Crystal, Symmetry, System, Functional, Remark, Result
Al3Ga3N5Sb, No. 8, -, DFT (r2SCAN), doubtful, electronic density of states near the Fermi level (within about 0.4 eV) 0.106 states/eV per atom
CoPdSi2, No. 99, -, DFT-PBE, "doubtful: the average over energy may be far from the value at the Fermi level itself, and can even change the other way", electronic density of states near the Fermi level (within about 0.4 eV) 0.456 states/eV per atom
Hf3Al4C6, No. 166, -, DFT (r2SCAN), -, electronic density of states near the Fermi level (within about 0.4 eV) 0.126 states/eV per atom
Fe2MgSr3O6, No. 123, -, DFT-PBEsol, -, electronic density of states near the Fermi level (within about 0.4 eV) 0.358 states/eV per atom; spin polarization near E_F -71.67 %; largest local spin magnetic moment μ_spin 2.741 μB
FeSnGe, No. 46, ferromagnetic order, DFT (r2SCAN), -, electronic density of states near the Fermi level (within about 0.4 eV) 0.432 states/eV per atom; spin polarization near E_F -13.67 %; largest local spin magnetic moment μ_spin 2.032 μB
CoVSi, No. 62, -, rVV10, "doubtful: the average over energy may be far from the value at the Fermi level itself, and can even change the other way", electronic density of states near the Fermi level (within about 0.4 eV) 0.809 states/eV per atom
ordered Ta0.375Nb0.625N, No. 156, uniaxial strain ε = +0.5% along [0001], DFT (r2SCAN), -, electronic density of states near the Fermi level (within about 0.4 eV) 0.075 states/eV per atom; strain energy per atom 0.600 meV atom⁻¹; uniaxial normal stress (compression negative) 3.858 GPa
Co3Cu3O8, No. 166, -, DFT-PBE, -, electronic density of states near the Fermi level (within about 0.4 eV) 0.737 states/eV per atom; spin polarization near E_F 10.08 %; largest local spin magnetic moment μ_spin 2.057 μB